Crystal & Symmetry & Case & Method & Remark & Result \\
\hline
trigonal Ni2Al2Si & P-3m1 & - & r²SCAN & - & ρ 5.13 g/cm3; energy above the convex hull of competing phases 15 meV atom⁻¹; cohesive energy of the solid 4.82 eV/atom; electronic density of states at the Fermi level N(EF) 0.24 per eV per atom \\
tetragonal SmRh2B2C & I4/mmm & - & r²SCAN & - & ρ 8.65 g/cm3; energy above the convex hull of competing phases -18 meV atom⁻¹; electronic density of states at the Fermi level N(EF) 0.33 per eV per atom \\
cubic LiTiPtAl & F-43m & (111)-oriented surface & r2SCAN+rVV10 & may be polar & surface energy 1.9 J/m2 \\
AlGaN of 90% aluminum composition grown at 1120 °C and Δμ(N) = −0.18 eV with 10^18.7 silicon atoms per cm³ & - & - & our DFT code (r2SCAN, Freysoldt) & the most electrons that any dose of the donor gives & log₁₀(doping limit/cm⁻³) 16.47 \\
Tl3BiTeS2 & P212121 & - & r2SCAN+rVV10 & - & V/N 30 Å^3/atom \\
orthorhombic NdNiIn2 & Cmcm & - & r²SCAN & - & V/N 22 Å^3/atom \\
tetragonal Na4O(SO4) & I-4 & - & r²SCAN & - & heat of formation -1.7 eV/atom \\
10^20.65 cm⁻³ Ta-doped WSe2 from growth at 1000 °C and anion share 0.6 & - & - & VASP (PBEsol with hybrid band edges) & - & log10 hole carrier concentration (cm-3) 20.65; acceptor ionization energy 0.158 eV; chemical-potential supersaturation -0.0653 eV \\
cubic Hf2MoPd & Fm-3m & - & r2SCAN+rVV10 & - & ρ 13.16 g/cm3; energy above the convex hull of competing phases 11 meV atom⁻¹; cohesive energy of the solid 6.37 eV/atom; electronic density of states at the Fermi level N(EF) 0.38 per eV per atom \\
Bi-containing Si(001) at +1.5% strain in equilibrium with a reservoir of Br at Δμ = −0.4 eV & - & - & r²SCAN & - & specific surface energy 0.711 J/m2; potential at the clearing threshold -1.10 eV; chemical-potential margin to the nearest phase boundary 0.68 eV; energy of the segregated relative to the unsegregated state -2.05 eV \\
rhombohedral LiErS2 & R-3m & - & HSE06 & 4f levels left out & calculated band gap 2.9 eV \\
rhombohedral Ac2AsTe & R-3m & - & r²SCAN & - & magnetic moment per atom 0.0 μB per atom \\
O-bridged dimer configuration H3C–Si(NH)–O–Si(O)–OCH3 with +1.5% applied strain & - & - & PBE & - & strain plus steric repulsion energy 1.24 eV per dimer; ionization energy EI 3.68 eV \\
10^17.3 cm⁻³ Mg-doped InP from growth at 950 °C and anion share 0.7 & - & - & our DFT code (r2SCAN) & - & log10 hole carrier concentration (cm-3) 17.27; acceptor ionization energy 0.0331 eV; common logarithm of the compensating charge per cubic centimetre 13.37; chemical-potential supersaturation -0.891 eV \\
trigonal Cs3NaW2O8 & P-3m1 & - & DD-r2SCANH with spin-orbit coupling & - & calculated band gap 8.7 eV \\
ZrNH & F-43m & no spin & r2SCAN+rVV10 & - & ρ 5.65 g/cm3; cohesive energy of the solid 5.71 eV/atom \\